First-principles data

rev-vdW-DF2//r²SCAN+rVV10 gives the reaction O-H* + GaCl3 → O-GaCl2* + HCl on a-HfO₂ (6.7 OH/nm²) (1.19 nm² surface unit cell) (remark: r2SCAN+rVV10 missed its lab check on barriers; a lower path may exist; one patch of a glass that a learned potential made; the products lie above the transition state; the saddle covers only an earlier part of the step) an apparent barrier (transition state vs. separated reactants) of -0.91 eV. r²SCAN+rVV10 predicts that the reaction Ru(tmm)(CO)3 → Ru(tmm)(CO)2* + CO* (Ru(tmm)(CO)3 = tricarbonyl(trimethylenemethane)ruthenium) at a full inhibitor layer of CF3C2H4SH (bound by CF3C2H4SH → C3H4SF3* + ½ H2; 5.6 per nm²), less one molecule per cell, on clean TiN(100) surface (1.78 nm² surface unit cell) (remark: not checked against measurements; a structure isn't fully relaxed; from a constrained structure, not a true saddle) has an apparent barrier (transition state vs. separated reactants) of 2.36 eV and a ΔE_TS, inhibited minus uninhibited surface, each at its best site of 3.13 eV. optB88-vdW//r²SCAN+rVV10 gives the reaction [C6H6N]* + Ta(NMe2)5 → NMe2* + [C6H6N]Ta(NMe2)4 (Ta(NMe2)5 = pentakis(dimethylamido)tantalum) at a full inhibitor layer of aniline (bound by aniline → C6H6N* + ½ H2; 5.4 per nm²), less one molecule per cell, on clean Cu(111) (1.48 nm² surface unit cell) (remark: not checked against measurements; a surface atom is drawn up, over an unknown barrier; an inhibitor lifts off the surface, over an unknown barrier; from a constrained structure, not a true saddle; the products lie above the transition state) an apparent barrier (transition state vs. separated reactants) of 0.89 eV. r²SCAN+rVV10 gives the reaction [C3H4F3S]* + MoCl5 → Cl* + [C3H4F3S]MoCl4 at a full inhibitor layer of CF3C2H4SH (bound by CF3C2H4SH → C3H4SF3* + ½ H2; 6.1 per nm²) on bare W(110) (1.48 nm² cell) (remark: not checked against measurements; the top may be a constrained point on the way into the layer) an apparent barrier (transition state vs. separated reactants) of 4.82 eV. rev-vdW-DF2//r²SCAN+rVV10 gives the reaction [C6H5N]H* + Ru(acac)3 → [C6H5N]Ru(acac)2* + Hacac (Ru(acac)3 = tris(acetylacetonato)ruthenium) at a full inhibitor layer of aniline (bound by aniline → C6H6N* + ½ H2; 1.9 per nm²) on bare Ru(0001) (1.57 nm² cell) (remark: not checked against measurements; the top may be a constrained point on the way into the layer) an apparent barrier (transition state vs. separated reactants) of -0.13 eV and an activation energy from the adsorbed state of 0.75 eV. optB88-vdW//r²SCAN+rVV10 gives the reaction O-H* + HfCl4 → O-HfCl3* + HCl at a full inhibitor layer of (dimethylamino)dimethyl(3,3,3-trifluoropropyl)silane (bound by SiMe2(C2H4CF3)(NMe2) + H* → SiC5H10F3* + C2H7N; 2.1 per nm²) on a-SiO₂ (4.1 OH/nm²) (1.45 nm² surface unit cell) (remark: not checked against measurements; one patch of a glass that a learned potential made; the slab has a lower form) an apparent barrier (transition state vs. separated reactants) of 0.09 eV, an activation energy from the adsorbed state of 0.83 eV, a ΔE_TS, inhibited minus uninhibited surface, each at its best site of 0.78 eV, an energy of the adsorbed products relative to the separated reactants of -0.18 eV and an E(separated products) − E(separated reactants) of 0.02 eV.